When CuFeS2 (copper iron sulfide) (I-4) (uniaxial [001] strain of +4.5%, laterally clamped) is calculated with optB88-vdW, the density of states within about 0.2 eV of the Fermi level is 0.249 states/eV per atom and the largest spin moment on one atom is 2.920 μB. Experimentally, unstrained CuFeS2 (I-42d) has an ordered moment of 3.85 μB (for Fe).

We ran SCAN+rVV10 on intermetallic Au8Ag (I4/mmm) and found that its density of states within about 0.2 eV of the Fermi level is 0.245 states/eV per atom.

We ran DFT-LDA on Ga2Co2RhIrHf2 (P-4m2) and found that its density of states within about 0.2 eV of the Fermi level is 0.625 states/eV per atom, its spin polarisation near the Fermi level is 4.96 % and its largest spin moment on one atom is 0.687 μB.

When Pd (Fm-3m) is calculated with GGA-PBEsol, the density of states within about 0.2 eV of the Fermi level is 2.211 states/eV per atom, the mean Fermi velocity is 2.987 10⁵ m/s, the shear modulus (Hill average) is 54.79 GPa, the Young's modulus (Hill average) is 151.1 GPa, the elastic constant C11 is 250.1 GPa and the elastic constant C12 is 186.6 GPa. In the lab, it shows a shear modulus of 50 GPa (fcc, 298 K, annealed), a Young's modulus of 117 GPa (cold worked), a C11 of 224 GPa (single crystal, 298 K) and a C12 of 176 GPa (cubic, single crystal).

We ran GGA-PBEsol on intermetallic VIr4Pd3 (I4/mmm) (lattice fixed to that of VIr4Ni3) and found that its density of states within about 0.2 eV of the Fermi level is 0.758 states/eV per atom, its shear modulus (Hill average) is 215.7 GPa, its Young's modulus (Hill average) is 565.2 GPa, its elastic constant C11 is 705.2 GPa, its elastic constant C12 is 344.2 GPa and its elastic constant C13 is 418.0 GPa.

We ran vdW-DF-cx on intermetallic VRuPd2 (P4/mmm) (lattice fixed to that of VRuCo2) and found that its density of states within about 0.2 eV of the Fermi level is 0.687 states/eV per atom and its mean Fermi velocity is 3.789 10⁵ m/s.

We ran r²SCAN on CaGe2P2 (R-3m) (biaxial ε∥ = +1.6%, (0001) plane) and found that its density of states within about 0.2 eV of the Fermi level is 0.057 states/eV per atom, its energy relative to the unstrained cell is 4.842 meV/atom and its mean in-plane stress, positive in tension is 2.418 GPa.

When VMoSe4 (vanadium molybdenum selenide) (Cm) is calculated with r²SCAN+SOC, the density of states within about 0.2 eV of the Fermi level is 0.573 states/eV per atom.

We ran rev-vdW-DF2 on AsSb5 (Cm) (-2.4% biaxial strain in the (001) plane, other dimensions held) and found that its density of states within about 0.2 eV of the Fermi level is 0.198 states/eV per atom, its energy relative to the unstrained cell is 8.316 meV/atom and its mean in-plane stress, positive in tension is -1.805 GPa.

We ran GGA-PBEsol on intermetallic Rh3Pt4 (Immm) (under uniaxial strain of -1.2% in the [001] direction) and found that its density of states within about 0.2 eV of the Fermi level is 1.734 states/eV per atom, its energy relative to the unstrained cell is 2.165 meV/atom and its uniaxial stress, positive in tension is -4.243 GPa.

When intermetallic CuNi5Zn2 (I4/mmm) (lattice fixed to that of CuNi5Al2) is calculated with HSEsol, the density of states within about 0.2 eV of the Fermi level is 0.376 states/eV per atom, the spin polarisation near the Fermi level is -52.18 % and the largest spin moment on one atom is 0.804 μB.

We ran v2-sregTM on B2 IrTi and found that its density of states within about 0.2 eV of the Fermi level is 1.727 states/eV per atom.

When Ti3NbN (Pm-3m) is calculated with HSE, the density of states within about 0.2 eV of the Fermi level is 0.384 states/eV per atom.

We ran r²SCAN on intermetallic TaV2 (Cmmm) (uniaxial [100] strain of +1.6%, laterally clamped) and found that its density of states within about 0.2 eV of the Fermi level is 1.553 states/eV per atom, its energy relative to the unstrained cell is 2.983 meV/atom and its uniaxial stress, positive in tension is 3.916 GPa.

We ran HSE on intermetallic Ag4Sn (R-3m) and found that its density of states within about 0.2 eV of the Fermi level is 0.273 states/eV per atom.

We ran GGA-PBEsol on HfNi7 (P-6m2) (+1.2% shear strain between [1-100] and [0001]) and found that its density of states within about 0.2 eV of the Fermi level is 1.544 states/eV per atom, its spin polarisation near the Fermi level is -42.76 %, its largest spin moment on one atom is 0.322 μB, its energy relative to the unstrained cell is 0.321 meV/atom and its shear stress is 0.756 GPa.

We ran OFR2 on YSc2InN (yttrium scandium indium nitride) (P4/mmm) and found that its density of states within about 0.2 eV of the Fermi level is 0.472 states/eV per atom.

We ran OFR2 on BiSnCaBaO6 (F-43m) (at a pressure of 9 GPa) and found that its density of states within about 0.2 eV of the Fermi level is 0.101 states/eV per atom.

When intermetallic Be2SnPbBi4 (I-4) (lattice fixed to that of Be2SnPbSb4) is calculated with r²SCAN, the density of states within about 0.2 eV of the Fermi level is 0.096 states/eV per atom.

We ran GGA-PBEsol on intermetallic Au3Cu (Imm2) and found that its density of states within about 0.2 eV of the Fermi level is 0.244 states/eV per atom, its mean Fermi velocity is 10.77 10⁵ m/s and its energy relative to the Pmmn structure is 13.46 meV/atom.

When intermetallic NbPtIn (P-62m) (lattice fixed to that of ZrPtIn) is calculated with v2-sregTM, the density of states within about 0.2 eV of the Fermi level is 1.226 states/eV per atom.

When Sn4ZnTe5 (tin zinc telluride) (R-3m) is calculated with OFR2, the density of states within about 0.2 eV of the Fermi level is 0.138 states/eV per atom.

When Mo2TaS2Se4 (P3m1) is calculated with r²SCAN-L, the density of states within about 0.2 eV of the Fermi level is 0.305 states/eV per atom.

We ran HSE on antiperovskite Co3FeN (under uniaxial strain of +1.2% in the [110] direction) and found that its density of states within about 0.2 eV of the Fermi level is 0.088 states/eV per atom, its spin polarisation near the Fermi level is -26.95 % and its largest spin moment on one atom is 3.408 μB.

When intermetallic MgIr2Ga2 (P4/mbm) is calculated with SCAN, the density of states within about 0.2 eV of the Fermi level is 0.237 states/eV per atom.

When intermetallic Mo3Rh4Co (Cmm2) is calculated with r²SCAN+rVV10, the density of states within about 0.2 eV of the Fermi level is 1.025 states/eV per atom.

We ran WC on WNb3CN2 (Imm2) and found that its density of states within about 0.2 eV of the Fermi level is 0.365 states/eV per atom.

When MnFeCo2Ni4 (Pmm2) (-1.5% biaxial strain in the (001) plane) is calculated with revTPSS, the density of states within about 0.2 eV of the Fermi level is 0.810 states/eV per atom, the spin polarisation near the Fermi level is -42.54 % and the largest spin moment on one atom is 3.257 μB.

We ran GGA-PBEsol on Mn2AlInN (manganese aluminum indium nitride) (P4/mmm) (lattice fixed to that of Mn2FeInN) and found that its density of states within about 0.2 eV of the Fermi level is 0.849 states/eV per atom, its spin polarisation near the Fermi level is -23.29 %, its largest spin moment on one atom is 1.220 μB, its magnetocrystalline anisotropy (positive for an easy axis) is 0.028 meV/atom, its magnetocrystalline anisotropy per volume (positive for an easy axis) is 0.396 MJ/m³ and its orbital moment of the most magnetic element is 0.013 μB.

When V3Te4 (C2/m) (+1.5% shear strain between [100] and [010]) is calculated with r²SCAN, the density of states within about 0.2 eV of the Fermi level is 0.545 states/eV per atom, the spin polarisation near the Fermi level is 16.96 % and the largest spin moment on one atom is 2.229 μB.

When intermetallic Ta2W3Co4 (P-3m1) is calculated with r²SCAN, the density of states within about 0.2 eV of the Fermi level is 0.611 states/eV per atom, the spin polarisation near the Fermi level is -3.16 % and the largest spin moment on one atom is 1.874 μB.

When epsilon-TiO (biaxial ε∥ = -0.75%, (0001) plane) is calculated with HSE03, the density of states within about 0.2 eV of the Fermi level is 0.067 states/eV per atom.